## TlAlPAs (P3m1), Sn substituting for As (next to 1 Al and 3 Tl), 12.5% Sn
PBE results
remark: doubtful: the moment doesn't fit the electron count, so bands are partly filled on this k-mesh
theoretical E_gap (HOMO-LUMO): 0.000 eV

## Ga4Al2N3P3 (#156), S_P defect (site 1 of 3), 1 out of 9
PBEsol results
theoretical E_gap (HOMO-LUMO): 0.000 eV

## In3AsSb2 (#8), Si_Sb defect, biaxial ε_∥ = +2.25% on (001), doping level 1/10
PBE results
theoretical E_gap (HOMO-LUMO): 0.000 eV

## marcasite-type RuSb2 (#58), N_i× defect, supercell of 24 atoms
r²SCAN results
theoretical E_gap (HOMO-LUMO): 0.000 eV

## InGaN2 (P-4m2), Pb substituting for In, under -0.5% of biaxial strain in the (001) plane (on the ordered crystal's own axes), 1 in 8
PBEsol results
theoretical E_gap (HOMO-LUMO): 0.000 eV

## SnSi5Ge6 (P3m1), neutral Ge vacancy (site 1 of 6), 36-atom cell
PBE results
theoretical E_gap (HOMO-LUMO): 0.000 eV

## WMoSe3Te (#156), V_W× defect, supercell of 24 atoms
HSEsol results
remark: doubtful: the moment doesn't fit the electron count, so bands are partly filled on this k-mesh
theoretical E_gap (HOMO-LUMO): 0.000 eV
total spin moment per cell: 1.5 Bohr magnetons
largest on-site spin moment: 0.210 Bohr magnetons

## InGaPSb (P3m1), Si substituting for P, under -2.4% of biaxial strain in the (0001) plane (on the ordered crystal's own axes), 11.1% Si
PBE results
theoretical E_gap (HOMO-LUMO): 0.000 eV

## Cd2Hg2SeTe3 (#160), In_Hg defect (next to 4 Te), 1 out of 8
PBE results
theoretical E_gap (HOMO-LUMO): 0.000 eV

## wurtzite AlP (#186), S_P defect, x_S = 25%
PBEsol results
theoretical E_gap (HOMO-LUMO): 0.000 eV

## SnGe (#156), V_Sn× defect (site 1 of 4), supercell of 32 atoms
PBE results
theoretical E_gap (HOMO-LUMO): 0.000 eV

## WMoTe4 (P-3m1), Bi substituting for Te (site 4 of 4), 12.5% Bi
rev-vdW-DF2 results
theoretical E_gap (HOMO-LUMO): 0.000 eV

## W3MoS4Se4 (P3m1), neutral Se vacancy (site 2 of 4), 36-atom cell
HSE06@PBE results
theoretical E_gap (HOMO-LUMO): 0.799 eV

## Cu2WP2Cl2, V_Cl× defect in a sheet, supercell of 28 atoms
PBEsol0 results
theoretical E_gap (HOMO-LUMO): 1.502 eV
total spin moment per cell: 1 Bohr magnetons
largest on-site spin moment: 0.434 Bohr magnetons

## wurtzite HgS (#186), In_Hg defect, 1 out of 18
PBE+D3 results
theoretical E_gap (HOMO-LUMO): 0.000 eV

## ZrTiS4 (#164), vanadium-for-Ti substitution, 1 out of 4
HSE06 results
remark: doubtful: the step to a band edge, which was taken from another method's bands, may not hold here
theoretical E_gap (HOMO-LUMO): 0.000 eV

## In6PAs3Sb2 (P3m1), Cd substituting for In (site 1 of 6), 1 in 18
HSE06 results
theoretical E_gap (HOMO-LUMO): 0.000 eV

## ZnSnN2 (#160), Sb_Sn defect, 1 out of 7
PBE+D3(BJ) results
theoretical E_gap (HOMO-LUMO): 0.000 eV

## TaCl2I2 (#71), V_I× defect (site 2 of 2), supercell of 30 atoms
HSE06@PBE results
theoretical E_gap (HOMO-LUMO): 0.963 eV
total spin moment per cell: 1 Bohr magnetons
largest on-site spin moment: 0.223 Bohr magnetons

## GeSb2Se2Te2 (#160), Cl_Se defect (6-fold site), 1 out of 8
optB88-vdW results
theoretical E_gap (HOMO-LUMO): 0.000 eV

## Cd3SSe2 (#119), Cd_i× defect, supercell of 30 atoms
PBEsol results
theoretical E_gap (HOMO-LUMO): 0.413 eV

## In3GaTe4 (#156)
LDA results
theoretical E_gap (HOMO-LUMO): 0.118 eV

## In2GaAl2As5 (#8), Sn_In defect (site 2 of 2), 1 out of 6
PW91 results
theoretical E_gap (HOMO-LUMO): 0.000 eV

## Ge7Si3 (#8), In_Si defect (site 3 of 3), 1 out of 9
vdW-DF2 results
theoretical E_gap (HOMO-LUMO): 0.000 eV

## Na3BiO4 (#65), N_O defect (6-fold site), 12.5% N-doped, at a (001) biaxial strain of -0.8% (ordered structure's axes)
HSE06@PBE results
theoretical E_gap (HOMO-LUMO): 1.803 eV
total spin moment per cell: 1 Bohr magnetons
largest on-site spin moment: 0.281 Bohr magnetons

## epsilon-GaTe (P-6m2), Br substituting for Te (site 1 of 2), 1 in 16
r2SCAN+D3(BJ) results
theoretical E_gap (HOMO-LUMO): 0.000 eV

## SbI3Cl8 (#2), Se_I defect (next to 2 I), x_Se = 16.7%
HSE06@PBE results
theoretical E_gap (HOMO-LUMO): 0.708 eV
total spin moment per cell: 0.999 Bohr magnetons
largest on-site spin moment: 0.158 Bohr magnetons

## Sn3Ge4Si3 (Cm), neutral Si vacancy (next to 1 Ge and 3 Si), 30-atom cell
LDA results
theoretical E_gap (HOMO-LUMO): 0.000 eV

## SnSi9 (R3m)
LDA results
theoretical E_gap (HOMO-LUMO): 0.000 eV

## HfSnPtSe6 (#156), V_Hf× defect, supercell of 36 atoms
PBE+D3(BJ) results
theoretical E_gap (HOMO-LUMO): 0.000 eV

## Cd4Hg2SSe5 (P3m1)
vdW-DF-cx results
theoretical E_gap (HOMO-LUMO): 0.065 eV

## SnSi7 (P-43m), neutral Sn vacancy, 32-atom cell
PBEsol results
remark: doubtful: the moment doesn't fit the electron count, so bands are partly filled on this k-mesh
theoretical E_gap (HOMO-LUMO): 0.000 eV